| Compound | Space group | System | Theory | Remark | Result |
|---|---|---|---|---|---|
| ZnInGaO4 | R3m | N on O's site, ordered model, (3 Ga + 1 Zn)-coordinated O site, neutral, 1 unpaired electron, 1e20 defects/cm³ | r2SCAN + T-matrix and Boltzmann transport | this method missed its lab check; leaves out scattering by the defect's spin or reorientation; the real, disordered material conducts heat much less well | mean phonon relaxation rate due to defect scattering at 0.5 THz 0.0010 ns⁻¹; mean phonon relaxation rate due to defect scattering at 1 THz 0.022 ns⁻¹; mean phonon relaxation rate due to defect scattering at 1.5 THz 0.15 ns⁻¹; mean phonon relaxation rate due to defect scattering at 2 THz 0.71 ns⁻¹; mean phonon relaxation rate due to defect scattering at 3 THz 15 ns⁻¹; mean phonon relaxation rate due to defect scattering at 4 THz 5.3 ns⁻¹ |
| Ta(NMe2)5 adsorbed on α-cristobalite SiO2(101) with 4.9 single silanols per nm² | - | coverage 0.61 per nm², reacted: TaC10H31N5 (with H from the surface, on O) | rev-vdW-DF2//r2SCAN+rVV10 | the same calculation in r2SCAN+rVV10 missed its lab check; other products may be lower | E_ads for reactive adsorption from the gas phase (negative if exothermic) -1.62 eV |
| aqueous cleavage of the B-N bond of B(NH2)(OH)-NHB(NH2)2 (a cluster model of boron nitride) by HF2⁻ | - | explicit solvation by 3 further H2O, 1 mol dm⁻³ etchant, by an associative mechanism | ωB97M-V/SMD//B3LYP-D4 | this method missed its lab check; in ωB97M-V/SMD it lies below a neighboring minimum, so is no barrier from that side | ΔG(separated reactants → H-transfer TS3) at 25 °C 38.6 kJ/mol |
| the aqueous cleavage of the Si-O bond of Si(OSiH3)2Cl-OSiH3 (a cluster model of SiO2) by HF | - | 3 further explicit waters, etchant at 1 mol/L, associative path | PBE0-D3(BJ)/SMD//B3LYP-D4 | this method missed its lab check | relative Gibbs energy of the pre-reactive complex (25 °C, separated reactants as zero) 33.0 kJ/mol; first transition-state Gibbs energy referenced to infinitely separated reactants (silicon–fluorine bond formation and 2 hydrogen transfers, 25 °C) 59.7 kJ/mol; ΔG of the first intermediate (adduct) vs. separated reactants at 25 °C 37.2 kJ/mol; ΔG of TS2 vs. separated reactants (H transfer, 25 °C) 47.5 kJ/mol; relative Gibbs energy of TS3 (Si-O scission, 25 °C, separated reactants = 0) 58.6 kJ/mol; G_rel of the product complex (25 °C, reference: infinitely separated reactants) 40.8 kJ/mol |
| Ni2Si | Pnma, orthorhombic | - | r2SCAN meta-GGA | not checked against measurements | Sharvin conductance per unit area through the (001) plane 0.601 ×10¹⁵ S/m²; Sharvin conductance per unit area through the (100) plane 0.677 ×10¹⁵ S/m²; Sharvin conductance per unit area through the (010) plane 0.643 ×10¹⁵ S/m²; Sharvin conductance per unit area through the (110) plane 0.671 ×10¹⁵ S/m²; Sharvin conductance per unit area through the (101) plane 0.675 ×10¹⁵ S/m²; Sharvin conductance per unit area through the (011) plane 0.636 ×10¹⁵ S/m² |
| V_N near the interface of SiO2 and Si3N4, with SiO2 on top | - | 5.8 Å from interface 1 on the amorphous Si3N4 side, bonded to 3 Si atoms, E_F at the valence-band top of amorphous Si3N4, relative to molecular N2 | HISS | one site in one model; includes a wider rearrangement of the stack; not converged with the cell's size; not checked against measurements | defect formation energy in charge state +3 -0.68 eV |
| B-Ta2O5 | - | Sb atom occupying a Ta lattice site (Sb_Ta) | HSE06 hybrid DFT | - | lowest charge state that is stable -2 e |
| Zr2Si | I4/mcm, tetragonal | - | LAK | not checked against measurements | (ρ₀λ)_a, constant mean free path 30.0 ×10⁻¹⁶ Ω m²; ρ₀λ product along c (constant mean free path approximation) 12.0 ×10⁻¹⁶ Ω m²; ρλ averaged over directions at constant λ 20.0 ×10⁻¹⁶ Ω m² |
| non-polar Pbcn phase of Hf0.5Zr0.5O2 with 6.25% of the cations replaced by Ce | - | lattice-matched to the polar phase's (001) plane under -3% biaxial strain, own minimum-energy orientation, cation disorder from a single Hf15Zr15Ce2O64 SQS | r2SCAN+rVV10 | not checked against measurements | energy relative to the polar orthorhombic Pca2_1 film 22.1 meV per formula unit |
| In-Ga-Zn oxide (amorphous, 1:3:6 metal atomic ratio) | - | Zn atom (bonded to 4 O; 3.89 Å from the defect) at an O vacancy (charge +2; the missing O was bonded to 1 In, 1 Ga and 1 Zn; nearest metals Ga at 2.3 Å, Zn at 2.4 Å, In at 2.5 Å, Ga at 2.7 Å and Zn at 3.2 Å) | r2SCAN meta-GGA | not checked against measurements; a learned potential made the glass; without the cell's charged background, about 0.2 eV higher per unit of positive charge; with the core hole its sign may differ | initial-state Zn 1s core-level binding energy shift relative to the Zn average in the defect-free film 0.47 eV; initial-state zinc 1s core-electron binding energy minus that of the same atom without the defect 0.43 eV |
| a free-standing (100) film of 6 cation layers cut from cubic (fluorite, Fm-3m) CeO2 | - | with 3 H2O taken up on each face per 29 Å² cell | r2SCAN+rVV10 | not checked against measurements; some molecules are loosely bound and turn easily; sensitive to the arrangement of H | ⟨d_bond⟩ in cation layer 1 from the higher-E_vac face 2.356 Å; ⟨d_bond⟩ in cation layer 2 from the higher-E_vac face 2.347 Å; ⟨d_bond⟩ in cation layer 3 from the higher-E_vac face 2.350 Å; ⟨d_bond⟩ in cation layer 4 from the higher-E_vac face 2.350 Å; ⟨d_bond⟩ in cation layer 5 from the higher-E_vac face 2.347 Å; ⟨d_bond⟩ in cation layer 6 from the higher-E_vac face 2.356 Å |
| ZrN | Fm-3m, cubic | freestanding 0.81-nm-diameter nanowire oriented along the [110] direction, wire stoichiometry Zr7N7, 14-atom 1D unit cell, alternative spin state, summed moment 0.77 μB/cell, max. local moment 0.38 μB | PBEsol on rescaled r2SCAN geometries | - | energy per 14-atom cell above the magnetic state with local moments of up to 0.37 μB totaling 0.59 μB 0.001 eV |
| gas-phase reaction GaCl2 → GaCl + Cl | - | - | CCSD(T)//PBE0-D3(BJ) | not checked against measurements | bond dissociation energy at 298 K (as an enthalpy) 181.0 kJ/mol |
| the gas-phase dissociative ionization e⁻ + HCOCl → HCO⁺ + Cl + 2 e⁻ | - | - | r2SCAN-D4//ωB97X-D3(BJ) | not checked against measurements | 0 K thermochemical threshold energy 12.02 eV |
| RuSi | Pm-3m, cubic | free-standing (111) nanofilm (thickness 0.42 nm), thickness 5 atomic layers, two Si-terminated surfaces, T = 300 K, I ∥ [1-21] | PBEsol on rescaled r2SCAN geometries | not checked against measurements | ballistic conductance per width G/W at -0.2 eV relative to the Fermi level 3.90 G₀/nm; ballistic conductance per width G/W at -0.1 eV relative to the Fermi level 4.21 G₀/nm; ballistic conductance per width G/W at +0.1 eV relative to the Fermi level 5.27 G₀/nm; ballistic conductance per width G/W at +0.2 eV relative to the Fermi level 4.15 G₀/nm |
| reaction Ni(PF3)4(g) + 1/2 [AlCl3]2(g) + 3/2 H2(g) → NiAl(s) + 4 PF3(g) + 3 HCl(g) | - | - | optB88-vdW//rev-vdW-DF2 | this method missed its lab check, putting depositions too far uphill | electronic energy of reaction 4.51 eV; Δ_rG at 200 °C, p_i = 1 bar for every gas 1.28 eV; Δ_rG at 300 °C, p_i = 1 bar for every gas 0.66 eV; Δ_rG at 400 °C, p_i = 1 bar for every gas 0.06 eV |